Computed values

At the r2SCAN meta-GGA level, PdMnHf2 (space group Fm-3m) shows a states at the Fermi level of 0.93 per eV per atom.
At the r2SCAN meta-GGA level, Ca3ScZn4 (space group P4/mmm) shows a mean Bader basin volume (Ca) of 15.2 Å³, a mean Bader basin volume (Sc) of 13.1 Å³ and a mean Bader basin volume (Zn) of 30.6 Å³.
According to r2SCAN meta-GGA, Cu2Rh2LaB (space group Cmm2) has an interband ε2 (3 eV) of 14 and an interband ε2 (5 eV) of 7.4.
At the r2SCAN meta-GGA level, Li2Tl2ThS4 (space group C2/m) shows a calculated least direct gap with spin-orbit coupling of 2.49 eV.
According to r2SCAN meta-GGA, Zn5Au3 (space group Cmmm) has a plasma frequency of 8.47 eV, a rms Fermi velocity of 13.4 ×10⁵ m/s, a resistivity times mean free path of 9.48 ×10⁻¹⁶ Ω m², a lowest plasma frequency of 8.08 eV, a highest plasma frequency of 8.75 eV and a resistivity times mean free path along best axis of 8.94 ×10⁻¹⁶ Ω m².
According to r2SCAN meta-GGA, Zn5IrRh2Mg2 (space group P4/mbm) has an interband ε2 (3 eV) of 12 and an interband ε2 (5 eV) of 7.9.
According to r2SCAN+U, Sr2NiMoO6 (strontium nickel molybdate) (space group P21/c) has a Neel temperature of 33 K, a mean field temperature of 60 K, a Curie Weiss temperature of -73 K, a magnon bandwidth of 17 meV and a fastest magnon speed of 12 km/s. Experimentally, Sr2NiMoO6 (I4/m) has a Néel temperature of 71 K.
According to r2SCAN meta-GGA, MoNb5Ta4 (space group P4/mmm) has a width of hyperbolic range of 0.00 eV and a mean interband ε2 from 800 to 2500 nm of 15.
According to r2SCAN meta-GGA, Ga5CoLi (space group P4/mmm) has a mean Bader charge (Li) of 0.87 e, a mean Bader charge (Co) of -0.59 e and a mean Bader charge (Ga) of -0.06 e.
According to r2SCAN meta-GGA, PtZnAsO6 (space group P-31c) has a states at Fermi level with spin-orbit coupling of 0.49 per eV per atom.
According to r2SCAN+rVV10, C16H16Se2 (space group P21/c) has a distance to the next valence band of 0.00 eV.
At the r2SCAN meta-GGA level, FeFr3H6 (space group Fm-3m) shows a net magnetic moment of 0.10 μB per atom.